DFT results

compound & symmetry & case & theory & remark & result \\
\hline
FI$_{13}$Nb$_{6}$ & Aea2 & - & r2SCANh & - & calculated least direct gap 1.12 eV; calculated band gap with spin-orbit coupling 1.12 eV; density 4.98 g/cm³ \\
BBa$_{2}$BrO$_{3}$ & P$\bar{3}$m1 & - & an estimate of Ce³⁺'s light (r2SCAN+U ΔSCF and a learned potential's force constants, scaled to measurement) & - & estimated energy of Ce³⁺'s 5d-4f emission 3.54 eV \\
Ge$_{6}$Ni$_{23}$Se$_{4}$ & Amm2 & - & r2SCAN+rVV10 & - & volume 12.3 Å³ per atom \\
Al$_{3}$O$_{6}$V & Pc & - & r2SCAN+U & - & largest atomic moment 1.51 μB; magnetisation 0.00 T; lead of parallel spins over the best other order -1 meV per magnetic atom \\
BiNaO$_{24}$P$_{6}$Sn$_{3}$ & R3 & - & r2SCAN+rVV10 & - & energy of formation -2.17 eV per atom \\
Li$_{2}$WO$_{4}$·H$_{2}$O & P2$_{1}$ & - & DFT-r2SCAN & - & electron self-trapping energy 1.29 eV; depth of the self-trapped electron's level 2.80 eV; depth of the level of an electron self-trapped on W 2.80 eV \\
Ta7PtB8 & Pmmn & - & DFT-r2SCAN & - & bulk modulus 301 GPa \\
Ag$_{3}$NbTe$_{4}$ & P$\bar{4}$3m & elements: metals & r2SCAN+rVV10 & - & energy of the cheapest swap of two unlike atoms 2.41 eV \\
SnHgAg$_{2}$Te$_{4}$ & P$\bar{4}$2m, #111 & - & r2SCAN+rVV10 & metallic, and in good metals electrons carry most of the heat & Debye mean of the sound speeds 1.50 km/s; highest sound speed in any direction 3.19 km/s; lowest sound speed in any direction 1.02 km/s; acoustic impedance of a polycrystal 19.7 MRayl; least lattice thermal conductivity at 300 K by Cahill's model 0.30 W/(m K) \\
(201) In$_{4}$Pt$_{2}$Zr$_{5}$ surface & Pnma & - & DFT-r2SCAN & - & surface energy 1.61 J/m² \\
AcGdO$_{6}$U & P2$_{1}$/m & - & DFT-r2SCAN & - & shear modulus 60 GPa; Young's modulus 159 GPa \\
Al$_{5}$LiMg$_{2}$Te$_{10}$ & I$\bar{4}$ & - & r2SCAN+rVV10 & - & calculated band gap 2.39 eV \\
AgLa$_{6}$Sb$_{5}$ & C2/m & - & DFT-r2SCAN & - & density 6.16 g/cm³; energy above competing phases 47 meV/atom; cohesive energy 4.54 eV/atom; states at Fermi level 0.52 per eV per atom \\
BeHO$_{5}$PSr & P2$_{1}$/c & - & DFT-HSE06 & - & net moment 0.00 μB per atom \\
NiTmC$_{2}$ & Amm2, #38 & - & DFT-r2SCAN & - & energy of formation -0.47 eV per atom \\
V$_{3}$O$_{7}$ (trivanadium heptaoxide) & Cc & - & r2SCAN+rVV10 & - & largest atomic moment 0.72 μB; magnetisation 0.12 T; lead of parallel spins over the best other order 1 meV per magnetic atom \\
Ag5CuV2O8 & P1 & gap: HSE06, wavelength: 589, thickness: 500 & DFT-r2SCAN & - & calculated Kane energy of the transition across the least direct gap 0.02 eV \\
As$_{2}$Ca$_{3}$Ga$_{2}$S$_{2}$ & P6$_{3}$/mmc & neutral S vacancy & DFT-r2SCAN & - & change of the net moment by a vacancy 0.00 μB \\
Al$_{5}$AsO$_{12}$SiSr$_{4}$ & I$\bar{4}$ & - & DFT-r2SCAN & - & net moment 0.00 μB per atom \\
C$_{13}$Si$_{11}$ & Cm & - & DFT-HSE06 & - & volume 10.0 Å³ per atom \\
InMg$_{14}$Mn & P$\bar{6}$m2 & - & DFT-r2SCAN & - & net moment 0.25 μB per atom \\
Si7C7H4 & Amm2 & - & r2SCAN+rVV10 & - & volume 9.9 Å³ per atom \\
CdCl$_{2}$ (cadmium dichloride) & P$\bar{3}$m1 & - & HSE06+D3 & - & net moment 0.00 μB per atom \\
AsS$_{3}$ & P4$_{1}$32 & - & r2SCAN+rVV10 & - & volume 38.0 Å³ per atom \\